Crystal & Space group & System & Functional & Remark & Result \\
\hline
one aluminum atom on an unsupported, defect-free monolayer of 1T-PtSe$_{2}$ & - & as adsorbed & r2SCAN+rVV10 & - & Bader charge of Al 1.15 e; shortest Al-Se distance 2.52 Å; shortest Al-Pt distance 2.79 Å \\
clean (110)-oriented RuAl surface & - & surface Al atom (bonded to 6 Ru and 3 Al, and to N of the adsorbate; 0.1 Å above the adsorbate-free surface's top heavy atom) beside reacted Sn(NMe2)4 (split into C6H18N3Sn (on Al and Ru) and C2H6N (on Al and Ru)), θ = 1.00 nm⁻² & r2SCAN on r2SCAN+rVV10 geometries & other products may be lower & Bader charge of Al (ground state) 1.98 e; Bader charge of Al (with the core hole, counting its charge) 0.81 e \\
α-Al2O3 & R-3c & interstitial W, charge 0, atom: Al with 6 O at 1.82 to 2.04 Å, 4.7 Å from the defect & r²SCAN & - & Bader charge of Al (ground state) 2.50 e; change in the Bader charge of Al (from the perfect crystal) -0.01 e \\
sinoite (disilicon dinitride oxide) & - & N vacancy paired with Al on the Si site ($\mathrm{V_{N}}$–$\mathrm{Al_{Si}}$), charge 0, atom: Al with 1 O at 1.67 Å and 2 N at 1.78 Å, part of the defect & r²SCAN & - & Bader charge of Al (ground state) 2.39 e \\
IGZO & P2/m & O vacancy paired with Al on the Ga site ($\mathrm{V_{O}}$–$\mathrm{Al_{Ga}}$), Ga and Zn ordered in rows, charge +2, on the O site with 1 Ga at 1.94 Å and 3 In at 2.21 to 2.23 Å, atom: Al with 4 O at 1.73 to 1.81 Å, part of the defect & r²SCAN & - & Bader charge of Al (ground state) 2.47 e \\
amorphous Al$_{2}$O$_{3}$ sandwiched between TiN(001) electrodes with 5.2 additional O atoms/nm² & - & Al atom (bonded to 5 O at 1.76 to 2.00 Å; 2.2 Å from the defect's centre; 4.0 Å into the amorphous Al2O3 from the electrode's outer plane) at an O vacancy (3.9 Å into the amorphous Al2O3 from the electrode's outer plane) in a stack & r²SCAN & one small model of the interface; the stack has a lower, rebuilt form & Bader charge of Al (ground state) 2.58 e; gain of electrons on the atom with a core hole (in the bands within about 1 eV of the Fermi level) 0.03 \\
clean (10-10)-oriented AlN surface & - & surface Al atom (bonded to 3 N, and to Cl of the adsorbate; 0.1 Å above the adsorbate-free surface's top heavy atom) beside reacted HCl (split into Cl (on Al) and H (on N)), θ = 1.08 nm⁻² & r2SCAN on r2SCAN+rVV10 geometries & other products may be lower & Bader charge of Al (ground state) 2.41 e; Bader charge of Al (with the core hole, counting its charge) 2.67 e \\
Si(100)-(2×1):Cl with Cl–Si–Si–Cl dimers & - & Al atom (in C4H10AlO; bonded to O and C, and to Cl of the surface) of reacted AlMe2(OiPr) (split into C4H10AlClO (with Cl from the slab, with no bond to the surface) and CH3 (on Si)), θ = 0.85 nm⁻² & r2SCAN on r2SCAN+rVV10 geometries & other products may be lower & Bader charge of Al (ground state) 2.33 e; Bader charge of Al (with the core hole, counting its charge) 2.48 e; adsorbate's gain of Bader electrons with the core hole (which overstates the charge transfer) 0.33 \\
an extra Al atom in amorphous Zr2Al2O7 & - & charge +3, mean over cells & r²SCAN & a learned potential made the glass & Bader charge of Al (at the start of migration) 2.58 e; net spin moment (at the start of migration) 0 μB; distance from Al to its nearest atom (at the start of migration) 1.77 Å; strain energy of the glass (at the start of migration) 6.13 eV \\
aluminum interstitial in amorphous W$_{4}$N & - & initial guess: largest voids, structure relaxed, mean across sites & r²SCAN & a learned potential made the glass & Bader charge of Al (at the easiest hop's saddle) 2.05 e; Bader volume of Al (at the easiest hop's saddle) 5.1 Å³; magnetic moment of Al (at the easiest hop's saddle) 0.0 μB; distance from Al to its nearest atom (at the easiest hop's saddle) 1.91 Å \\
wurtzite GaN & P63mc & Al on Ga's site next to F on N's site, charge +2, atom: Al with 3 N at 1.85 to 1.86 Å and 1 F at 1.88 Å, part of the defect & r²SCAN & - & Bader charge of Al (ground state) 2.43 e \\
bare Al(111) & - & surface Al atom (bonded to 3 Al, and to 2 F of the adsorbate; 1.3 Å above the adsorbate-free surface's top heavy atom) beside the adsorbed product of the step MoF6 → MoF5* + F*, coverage 0.91 per nm² & r2SCAN on r2SCAN+rVV10 geometries & the product may have lower forms & Bader charge of Al (ground state) 1.08 e; Bader charge of Al (with the core hole, counting its charge) 0.50 e \\
clean (100)-oriented MgO surface & - & Al atom (bonded to 3 C, and to O of the surface) of intact adsorbed AlMe3, θ = 0.71 nm⁻² & r2SCAN on r2SCAN+rVV10 geometries & - & Bader charge of Al (ground state) 2.32 e; Bader charge of Al (with the core hole, counting its charge) 2.42 e; adsorbate's gain of Bader electrons with the core hole (which overstates the charge transfer) 0.20 \\
(100)-oriented Si$_{0.5}$Ge$_{0.5}$ with a bare surface (tilted dimers, p(2×2) superstructure) & - & Al atom (in C2H6Al; bonded to 2 C, and to Ge and Si of the surface) of reacted AlMe3 (split into C2H6Al (on Ge and Si) and CH3 (on Si)), θ = 0.82 nm⁻² & r2SCAN on r2SCAN+rVV10 geometries & one random arrangement of the alloy; other products may be lower & Bader charge of Al (ground state) 2.07 e; Bader charge of Al (with the core hole, counting its charge) 1.13 e; adsorbate's gain of Bader electrons with the core hole (which overstates the charge transfer) 1.52 \\
clean (110)-oriented NiAl surface & - & surface Al atom (bonded to 6 Ni and 2 Al, and to F of the adsorbate; 0.3 Å above the adsorbate-free surface's top heavy atom) beside reacted hexafluorobutadiene (split into 2 × F (on Al) and C4F4 (on Al and Ni)), θ = 1.08 nm⁻² & r2SCAN on r2SCAN+rVV10 geometries & other products may be lower & Bader charge of Al (ground state) 1.93 e; Bader charge of Al (with the core hole, counting its charge) 0.74 e \\
Al substituted at the Ti position in non-crystalline Ti$_{42}$Si$_{8}$N$_{50}$ & - & avg. over sites & r²SCAN & a learned potential made the glass & Bader charge of Al 2.43 e; Bader volume of Al 4.3 Å³; magnetic moment of Al 0.0 μB; distance from Al to its nearest atom 1.87 Å \\
Ta$_{4}$N$_{3}$ & I4/mmm & Al in an interstitial position ($\mathrm{Al_{i}}$), ordered alloy & r²SCAN & - & Bader charge of Al 0.86 e; magnetic moment of Al 0.0 μB; relaxation volume 14.3 Å³; shortest Al-Ta distance 2.35 Å \\
amorphous HfO$_{2}$ bearing 6.7 OH groups per square nanometer & - & Al atom (bonded to 3 C, and to O of the surface) of intact adsorbed AlMe3, θ = 0.84 nm⁻² & r2SCAN on r2SCAN+rVV10 geometries & one small patch, and a learned potential made the glass; a bond of the surface opens & Bader charge of Al (ground state) 2.33 e; Bader charge of Al (with the core hole, counting its charge) 2.47 e; adsorbate's gain of Bader electrons with the core hole (which overstates the charge transfer) 0.17 \\
titanium diboride & P6/mmm & Al diffusion via vacancies, on the Ti sublattice, in a pair with one Ti vacancy & r²SCAN & - & Bader charge of Al (in the lowest state) 2.43 e; magnetic moment of Al (in the lowest state) 0.0 μB; relaxation volume (in the lowest state) -2.5 Å³; shortest Al-B distance (in the lowest state) 2.32 Å; shortest Al-Ti distance (in the lowest state) 3.02 Å \\
clean (100)-oriented TiN surface & - & Al atom (bonded to O and 2 C, and to N of the surface) of intact adsorbed AlMe2(OiPr), θ = 0.86 nm⁻² & r2SCAN on r2SCAN+rVV10 geometries & the hole is probably overscreened in this small cell & Bader charge of Al (with the core hole, counting its charge) 2.51 e; adsorbate's gain of Bader electrons with the core hole (which overstates the charge transfer) 0.48 \\
(101)-oriented α-cristobalite SiO$_{2}$ with a single-silanol surface concentration of 4.9 × 10¹⁴ cm⁻² & - & Al atom (bonded to 3 O, and to O of the surface) of intact adsorbed Al(OMe)3, θ = 0.61 nm⁻² & r2SCAN on r2SCAN+rVV10 geometries & - & Bader charge of Al (ground state) 2.48 e; Bader charge of Al (with the core hole, counting its charge) 2.96 e; adsorbate's gain of Bader electrons with the core hole (which overstates the charge transfer) 0.14 \\
tantalum mononitride & P-6m2 & interstitial Al diffusion & r²SCAN & - & Bader charge of Al (at the transition state) 1.82 e; magnetic moment of Al (at the transition state) 0.0 μB; relaxation volume (at the transition state) 21.9 Å³; shortest Al-N distance (at the transition state) 1.76 Å; shortest Al-Ta distance (at the transition state) 2.27 Å \\
extra Al atom in densified amorphous SiO$_{2}$ & - & charge state +3, ground-state site in each structural model, averaged over models & r²SCAN & the glass is a bond-switching model & Bader charge of Al 2.60 e; net spin moment 0 μB \\
one Al interstitial in carbon-doped oxide (SiCOH) with a methyl-to-Si ratio of 1/3 & - & charge state +1, ground-state site in each structural model, averaged over models & r²SCAN & the glass is a bond-switching model & Bader charge of Al 2.49 e; net spin moment 0 μB \\
molybdenum & Im-3m & Al on Mo's site at the top of the slip by 1/2[11-1] on (112) & r²SCAN & - & Bader charge of Al (on the site nearest the fault plane) 1.06 e; distance from Al to its nearest atom (on the site nearest the fault plane) 2.675 Å; Bader charge of Al (far from the fault) 1.01 e; distance from Al to its nearest atom (far from the fault) 2.754 Å; relaxation volume (far from the fault) -1.2 Å³ \\
amorphous Al2O3 between TaN(001) electrodes with 4.8 more O per nm² & - & Al atom (bonded to 5 O at 1.80 to 2.06 Å and 1 N at 1.99 Å; 2.1 Å into the amorphous Al2O3 from the electrode's outer plane) in a stack & r²SCAN & one small model of the interface; the stack has a lower, rebuilt form & Bader charge of Al (ground state) 2.59 e; gain of electrons on the atom with a core hole (in the bands within about 1 eV of the Fermi level) 0.02 \\
one Al atom on free-standing monolayer 1H-MoS2 with one S vacancy in the upper face, at 6% biaxial tension & - & where it lands from below & r2SCAN+rVV10 & - & Bader charge of Al 1.00 e; Hirshfeld moment of Al 0.01 μB; net spin moment 1 μB; shortest Al-S distance 2.55 Å; shortest Al-Mo distance 3.11 Å \\
zinc-blende AlAs & F-43m & Ge on Al's site, charge +1, atom: Al with 4 As at 2.45 to 2.49 Å, 4.0 Å from the defect & r²SCAN & - & Bader charge of Al (ground state) 2.01 e; change in the Bader charge of Al (from the perfect crystal) 0.00 e \\
VN & P-6m2 & Al on V's site & r²SCAN & a structure wasn't relaxed in its final electronic state & Bader charge of Al 2.47 e; magnetic moment of Al 0.0 μB; relaxation volume 0.9 Å³; shortest Al-N distance 2.06 Å; shortest Al-V distance 2.64 Å \\
Mo2N & I41/amd & Al migration by the interstitial mechanism & r²SCAN & - & Bader charge of Al (at the transition state) 1.87 e; magnetic moment of Al (at the transition state) 0.0 μB; relaxation volume (at the transition state) 17.4 Å³; shortest Al-N distance (at the transition state) 2.00 Å; shortest Al-Mo distance (at the transition state) 2.24 Å \\
one Al atom on free-standing monolayer 1H-MoSe2 with O in place of one Se of the upper face & - & where it lands from above & r2SCAN+rVV10 & - & Bader charge of Al 1.03 e; Hirshfeld moment of Al 0.01 μB; net spin moment 1 μB; shortest Al-O distance 1.83 Å \\
one Al atom on free-standing monolayer h-BN with a V_B + 3 O complex (single B vacancy, 3 rim atoms replaced by O) & - & as adsorbed & r2SCAN+rVV10 & - & Bader charge of Al 0.68 e; Hirshfeld moment of Al 0.36 μB; net spin moment 1 μB; shortest Al-O distance 2.04 Å; shortest Al-B distance 2.45 Å \\